Simulation summary

BAlN2 in Pmn21, no. 31, (010)-oriented surface, slab thickness = 10.1 Å
functional: DFT-LDA
ionization potential: 4.83 eV

PdNiGe2 in Pmc21, no. 26, (010)-oriented surface, slab thickness = 11.9 Å
functional: DFT (PBE)
remark: doubtful: it includes the strain energy of another functional's geometry
surface energy γ: 1.35 J m-2

tetragonal hafnium oxide, (100)-oriented surface, slab thickness = 10.8 Å
functional: optB88-vdW
remark: doubtful: it includes the strain energy of another functional's geometry
surface energy γ: 1.39 J m-2

PbSiGe2 in Cm, no. 8, (010)-oriented surface, slab thickness = 8.4 Å
functional: DFT (PBE)
remark: doubtful
electronic density of states near the Fermi level (within about 0.2 eV): 0.208 states/eV per atom

Sc2AlN3 in I4/mmm, (001) surface, 19.6 Å film
functional: SevenNet-l3i5 (machine-learned potential)
surface energy γ: 0.79 J m-2

KHg2, (110)-oriented film, roughly 9 Å in thickness, outermost Hg sites occupied by Au
functional: DFT (PBEsol)
electronic density of states near the Fermi level (within about 0.2 eV): 0.346 states/eV per atom

Lu2Co5RuB4 in Cmmm
functional: MACE-MPA-0 (machine-learned potential)
Voigt–Reuss–Hill shear modulus: 105.3 GPa
modulus of elasticity (Hill average): 267.1 GPa
highest Γ-point phonon frequency of the simulation cell: 688.4 cm^-1
mixing energy relative to LuCo3B2 and LuRu3B2 in the P6/mmm structure: 10.24 meV per atom
Poisson's ratio (Voigt–Reuss–Hill average): 0.268
vL (polycrystal): 5.807 km/s

In2S2Se in Cc
functional: DFT (PBE)
remark: doubtful
electronic density of states near the Fermi level (within about 0.4 eV): 0.016 states/eV per atom